Computed values

Within HSE06, a copper dopant on an indium site (Cu_In) in c-indium sesquioxide (charge +1, spin 3/2, on the In site with 6 O at a mean 2.18 Å, about C1 symmetry, nucleus: In with 5 O at 2.09 to 2.18 Å, 3.49 Å from the atom with the most spin) (remark: the ground state is unsure; the isotropic part lacks core polarization) is found to have a Fermi contact hyperfine parameter a of ¹¹⁵In of -88.0 MHz and an anisotropic ¹¹⁵In hyperfine interaction constant b (A∥ = a + 2b) of 0.92 MHz. Within HSE06, Co on Ga's site in InGaZnO4 (P2/m) (Ga and Zn ordered in rows, charge +1, spin 3/2, about Cs symmetry, nucleus: In with 6 O at 2.15 to 2.31 Å, 3.68 Å from the atom with the most spin) (remark: the ground state is unsure; the isotropic part lacks core polarization) is found to have a Fermi contact hyperfine parameter a of ¹¹⁵In of 6.03 MHz and an anisotropic ¹¹⁵In hyperfine interaction constant b (A∥ = a + 2b) of 0.24 MHz.